| formula | space group | system | theory | result |
|---|---|---|---|---|
| SnMoSe3Te | Pm | - | rev-vdW-DF2 | volume 25 Å³/atom |
| Nb2MoIr | P4/mmm | - | PET-MAD-S 1.6 (machine-learned potential) | shear modulus (Hill average) 64.40 GPa; Young's modulus (Hill average) 173.4 GPa; elastic constant C11 274.9 GPa; elastic constant C12 163.5 GPa; elastic constant C13 133.2 GPa; elastic constant C33 280.8 GPa |
| CdCr2Se4 | Fd-3m | on the lattice of CdCr2S4 | HSE03 | largest spin moment on one atom 3.028 μB |
| Pt4NiCd | P4/mmm | - | PBEsol | volume 15 Å³/atom |
| V3NbRu2 | P4/mmm | - | SCAN+rVV10 | density of states within about 0.2 eV of the Fermi level 0.977 states/eV per atom |
| MgTiHgGa | Pmmm | - | PBEsol | lowest optical phonon at the zone centre (negative if imaginary) 90.89 cm⁻¹ |
| ordered Zr0.2Ti0.8N | I4/mmm | - | r²SCAN | bulk modulus 280 GPa |
| Sr3CaZn4O8 | Pm | - | r²SCAN | formation energy -2.4 eV/atom |